First-principles data

An O atom (bonded to 3 Ru of the surface) of the adsorbed product of the step MoO2Cl2 → MoOCl2* + O* on bare Ru(0001) slab (surface coverage 0.99 nm⁻²) was studied in r2SCAN on r2SCAN+rVV10 geometries (remark: the product may have lower forms), where its initial-state Bader charge of O (no core hole) equals -0.85 e, its Q_Bader of O (final state, incl. core-hole charge) equals -0.64 e and its gain in QTAIM electron population of the adsorbate due to the core hole (exaggerates the charge transfer) equals 0.81.
Within r2SCAN on r2SCAN+rVV10 geometries, an O atom (in ClMoO2; bonded to Mo, and to Hf of the surface) of reacted MoO2Cl2 (split into ClMoO2 (on Hf and O) and Cl (on Hf)) on bare m-HfO2(001) surface (surface coverage 0.95 nm⁻²) (remark: the surface is metastable, as it has a lower form; other products may be lower) is found to have an initial-state Bader charge of O (no core hole) of -1.08 e, a Q_Bader of O (final state, incl. core-hole charge) of -0.68 e and a gain in QTAIM electron population of the adsorbate due to the core hole (exaggerates the charge transfer) of 0.41.
Within r2SCAN, a Si atom occupying a Hf lattice site complexed with the H interstitial in monoclinic HfO4Zr (Pc) (polar orthorhombic phase, Hf and Zr in alternate (001) planes, charge -1, atom: O with 1 Si at 1.66 Å and 2 Zr at 2.10 to 2.28 Å, 1.7 Å from the defect) is found to have a ground-state partial charge on oxygen from Bader analysis of -1.51 e and an O Bader charge variation ΔQ with respect to the perfect lattice of -0.19 e.
Within r2SCAN on r2SCAN+rVV10 geometries, an O atom (bonded to C, and to Zn of the surface) of intact adsorbed dicobalt hexacarbonyl tert-butylacetylene on bare amorphous InGaZnO4 (coverage 0.86 per nm²) (remark: one small patch, and a learned potential made the glass) is found to have an initial-state Bader charge of O (no core hole) of -1.21 e, a Q_Bader of O (final state, incl. core-hole charge) of -0.74 e and a gain in QTAIM electron population of the adsorbate due to the core hole (exaggerates the charge transfer) of 0.10.
Within r2SCAN, a C-on-Si antisite defect complexed with an O atom occupying a C lattice site in 4H-CSi (P63mc) (4H polytype, charge 0, on the Si site with 4 C at 1.88 to 1.89 Å and the C site with 4 Si at 1.88 to 1.90 Å, atom: O with 3 Si at 1.83 to 1.84 Å, part of the defect) is found to have a ground-state partial charge on oxygen from Bader analysis of -1.67 e.
A surface O atom (bonded to 2 Si; level with the surface's top heavy atom; one of 4 alike) of α-cristobalite SiO2(101) with 4.9 Si-H per nm² was studied in r2SCAN on r2SCAN+rVV10 geometries, where its initial-state Bader charge of O (no core hole) equals -1.62 e and its Q_Bader of O (final state, incl. core-hole charge) equals -0.89 e.
C on O's site next to C on O's site in bixbyite In2O3 (Ia-3) (charge +2, atom: O with 4 In at 2.10 to 2.28 Å, 3.3 Å from the defect) was studied in r2SCAN, where its ground-state partial charge on oxygen from Bader analysis equals -1.27 e and its O Bader charge variation ΔQ with respect to the perfect lattice equals 0.02 e.
Within r2SCAN, a Ge atom occupying an Al lattice site complexed with a N atom occupying an O lattice site in sapphire (Al2O3) (charge state 0) is found to have a q_Bader(O) for one atom 2.2 Å from the defect center of -1.59 e, a q_Bader(Al) for one atom 2.2 Å from the defect center of 2.51 e, an average partial charge from Bader analysis of 3 oxygen atoms 2.3 Å away from the defect center of -1.56 e, a q_Bader(Al) for one atom 2.4 Å from the defect center of 2.51 e, a q_Bader(Al) for one atom 2.6 Å from the defect center of 2.51 e and a q_Bader(O) for one atom 2.8 Å from the defect center of -1.68 e.
An O atom (in O2S; bonded to S, and to Si of the surface) of reacted SO2 (inserted into a surface Si-Si bond) on H-terminated Si(100)-(2×1) (one H per dimer atom) (surface coverage 0.85 nm⁻²) was studied in r2SCAN on r2SCAN+rVV10 geometries (remark: other products may be lower), where its initial-state Bader charge of O (no core hole) equals -1.41 e, its Q_Bader of O (final state, incl. core-hole charge) equals -0.84 e and its gain in QTAIM electron population of the adsorbate due to the core hole (exaggerates the charge transfer) equals 0.36.
An O atom (bonded to 2 W at 2.15 to 2.16 Å and 2 Hf at 2.21 to 2.35 Å; 1.6 Å into the amorphous HfO2 from the electrode's outer plane) in a stack of amorphous HfO2 film with W(110) top and bottom electrodes and 6.2 × 10¹⁴ cm⁻² of extra oxygen was studied in r2SCAN (remark: one small model of the interface; the stack has a lower, rebuilt form), where its ground-state atoms-in-molecules (AIM) charge on O equals -1.30 e and its electron gain on the core-hole atom in bands within about 1 eV of the Fermi level equals -0.02.
Within r2SCAN, an O atom (bonded to 2 Ti at 1.93 to 2.14 Å and 2 Hf at 2.13 to 2.46 Å; 4.6 Å from the defect's centre; 1.9 Å into the monoclinic HfO2(010) from the electrode's outer plane) at an O vacancy (2.1 Å into the monoclinic HfO2(010) from the electrode's outer plane) in a stack of metal-insulator-metal stack of monoclinic (010) HfO2 with (001) TiN electrodes and an additional oxygen dose of 7.5 × 10¹⁴ atoms/cm² (remark: one small model of the interface; includes a wider rearrangement of the stack) is found to have a ground-state atoms-in-molecules (AIM) charge on O of -1.26 e and an electron gain on the core-hole atom in bands within about 1 eV of the Fermi level of 0.00.
O migration by the interstitial mechanism in NiAl (Pm-3m) (at the highest saddle for diffusion in three dimensions, O next to 3 Al and 2 Ni) was studied in r2SCAN, where its Bader charge on O equals -1.62 e and its oxygen atomic volume V from Bader partitioning equals 9.9 Å³.
Within r2SCAN, a Zn atom occupying a Sn lattice site complexed with an O vacancy in tetragonal rutile O2Sn (charge state 0) is found to have an average partial charge from Bader analysis of 2 oxygen atoms 3.2 Å away from the defect center of -1.28 e, a q_Bader(O) for one atom 3.8 Å from the defect center of -1.27 e, a q_Bader(O) for one atom 3.9 Å from the defect center of -1.27 e, a q_Bader(Sn) for one atom 3.9 Å from the defect center of 2.59 e and a q_Bader(O) for one atom 4.1 Å from the defect center of -1.28 e.
P on Zn's site in wurtzite ZnO (P63mc) (charge +3) was studied in r2SCAN, where its average partial charge from Bader analysis of 4 oxygen atoms 1.6 Å away from the defect center equals -1.49 e, its q_Bader(O) for one atom 3.3 Å from the defect center equals -1.26 e and its average partial charge from Bader analysis of 10 zinc atoms 3.3 Å away from the defect center equals 1.28 e.
A C atom occupying an O lattice site complexed with a C atom occupying an O lattice site in monoclinic O2Zr (P21/c) (charge state -2, at two O sites coordinated by 4 Zr at 2.15–2.27 Å and 3 Zr at 2.05–2.16 Å, respectively) was studied in r2SCAN, where its q_Bader(O) for one atom 3.6 Å from the defect center equals -1.31 e, its q_Bader(O) for one atom 4.6 Å from the defect center equals -1.31 e, its q_Bader(O) for one atom 5.2 Å from the defect center equals -1.35 e and its q_Bader(O) for one atom 5.3 Å from the defect center equals -1.35 e.
Interstitial O in hexagonal La2O3 (P-3m1) (charge state -2) was studied in r2SCAN, where its q_Bader(O) for one atom 0.0 Å from the defect center equals -1.34 e, its average partial charge from Bader analysis of 6 lanthanum atoms 2.6 Å away from the defect center equals 2.08 e, its average partial charge from Bader analysis of 6 oxygen atoms 2.6 Å away from the defect center equals -1.35 e, its average partial charge from Bader analysis of 2 oxygen atoms 3.1 Å away from the defect center equals -1.44 e, its average partial charge from Bader analysis of 2 oxygen atoms 4.6 Å away from the defect center equals -1.38 e and its average partial charge from Bader analysis of 6 lanthanum atoms 4.9 Å away from the defect center equals 2.06 e.
Within r2SCAN on r2SCAN+rVV10 geometries, a surface O atom (bonded to 5 Mg, and to C of the adsorbate; 0.1 Å above the adsorbate-free surface's top heavy atom) beside intact adsorbed CF2 on bare MgO(100) surface (surface coverage 0.71 nm⁻²) (remark: at best metastable, as a reacted form is lower) is found to have an initial-state Bader charge of O (no core hole) of -1.45 e and a Q_Bader of O (final state, incl. core-hole charge) of -0.84 e.
Within r2SCAN on r2SCAN+rVV10 geometries, an O atom (bonded to H and C, and to W of the surface; donating an H bond to O) of intact adsorbed hexafluoroacetylacetone (enol) on bare W(110) slab (surface coverage 0.88 nm⁻²) is found to have an initial-state Bader charge of O (no core hole) of -1.21 e, a Q_Bader of O (final state, incl. core-hole charge) of -0.79 e and a gain in QTAIM electron population of the adsorbate due to the core hole (exaggerates the charge transfer) of 0.63.
An O atom (bonded to C, and to Si of the surface) of intact adsorbed acetic acid on bare (0001) β-Si3N4 (surface coverage 0.67 nm⁻²) was studied in r2SCAN on r2SCAN+rVV10 geometries (remark: the surface is metastable, as it has a lower form; at best metastable, as a reacted form is lower), where its initial-state Bader charge of O (no core hole) equals -1.40 e, its Q_Bader of O (final state, incl. core-hole charge) equals -0.80 e and its gain in QTAIM electron population of the adsorbate due to the core hole (exaggerates the charge transfer) equals 0.31.
Within r2SCAN, an O atom (bonded to 4 Al at 1.82 to 2.14 Å; 4.6 Å from the defect's centre; 4.0 Å into the amorphous Al2O3 from the electrode's outer plane) at an O vacancy (1.9 Å into the amorphous Al2O3 from the electrode's outer plane) in a stack of amorphous Al2O3 film with TiN(001) top and bottom electrodes and 5.2 × 10¹⁴ cm⁻² of extra oxygen (remark: one small model of the interface; the stack has a lower, rebuilt form) is found to have a ground-state atoms-in-molecules (AIM) charge on O of -1.73 e and an electron gain on the core-hole atom in bands within about 1 eV of the Fermi level of 0.00.
A surface O atom (bonded to 2 Ti, and to Hf of the adsorbate; level with the adsorbate-free surface's top heavy atom; one of 2 alike) beside the adsorbed product of the step Hf(NMe2)4 → Hf(NMe2)3* + NMe2* on bare rutile TiO2(110) (coverage 0.87 per nm²) was studied in r2SCAN on r2SCAN+rVV10 geometries (remark: the product may have lower forms), where its initial-state Bader charge of O (no core hole) equals -1.21 e and its Q_Bader of O (final state, incl. core-hole charge) equals -0.78 e.
Within r2SCAN, a gallium–oxygen divacancy in monoclinic Ga2O3 (charge -1, on the Ga site with 4 O at 1.84 to 1.87 Å, the Ga site with 4 O at 1.84 to 1.87 Å, the O site with 3 Ga at 1.84 to 1.94 Å and the Ga site with 4 O at 1.84 to 1.87 Å, atom: O with 3 Ga at 1.89 to 1.94 Å, 2.0 Å from the defect) is found to have a ground-state partial charge on oxygen from Bader analysis of -1.26 e and an O Bader charge variation ΔQ with respect to the perfect lattice of 0.05 e.